| crystal | case | method | result |
|---|---|---|---|
| cubic boron nitride | C_N-C_B, charge +1, spin 1/2, about Cs symmetry, nucleus: N with 4 B at 1.54 to 1.59 Å, 2.59 Å from the atom with the most spin, mean of 2 alike | PBEsol on HSE06 geometries | a_iso(¹⁴N) 1.98 MHz; ¹⁴N anisotropic hyperfine constant b (A∥ = a + 2b) 2.50 MHz; ¹⁴N NQCC 0.37 MHz; Voronoi atomic spin population ρ 0.039 electrons |
| AlN (aluminum nitride) | S_N-Ca_Al, charge +1, spin 1/2, about Cs symmetry, nucleus: N with 3 Al at 1.89 to 1.97 Å and 1 Ca at 2.18 Å, with the most spin | DD-PBE0 on HSE06 geometries | a_iso(¹⁴N) 24.2 MHz; ¹⁴N anisotropic hyperfine constant b (A∥ = a + 2b) 35.3 MHz; ¹⁴N NQCC 4.80 MHz; Voronoi atomic spin population ρ 0.737 electrons |
| GaN (gallium nitride) | Fᵢ-Be_Ga, charge -1, spin 1/2, about Cs symmetry, nucleus: N with 4 Ga at 1.92 to 1.97 Å, 2.75 Å from the atom with the most spin, mean of 2 alike | hybrid DFT (HSE06) | a_iso(¹⁴N) 2.82 MHz; ¹⁴N anisotropic hyperfine constant b (A∥ = a + 2b) 1.20 MHz; ¹⁴N NQCC -0.67 MHz; η 0.19; Voronoi atomic spin population ρ 0.017 electrons; s-orbital spin population in the atom's PAW sphere 0.001 electrons |